crystal  space group  system  functional  calculated band gap E_g [eV]
HfVSeTe3  No. 6  -  rVV10  0.00
NiSe2  C2/m  +3.6% biaxial strain in the (001) plane, other dimensions held  HSE12  0.00
In3Ga2P2Bi3  R3m  -  TASK  0.00
Ca2FeMoO6  Fm-3m  -  r²SCAN+SOC  0.00